When Ag (Fm-3m) is measured, the mean surface energy is 1.12 J/m² (polycrystal). According to PET-OMat-S (machine-learned potential), a (0001) slab of Ag in R-3m (14.2 Å thick film) has a surface energy σ of 0.7 J m-2. At the PET-OMat-S (machine-learned potential) level, a (110) slab of zinc-blende Si0.5Ge0.5 (11.9 Å film with H-terminated surfaces) shows an excess energy per unit surface area vs. the bulk and free H2 molecules of 0.157 J m-2. At the DFT-PBEsol level, Al3C5Ta3 in Cm shows a volume per atom of 11 Å³/atom. At the r2SCAN+rVV10 level, a (001) slab of Al2Cu in C2/m (13.5 Å thick film) shows a near-Fermi-level density of states (DOS, window half-width ≈ 0.2 eV) of 0.298 states/eV per atom.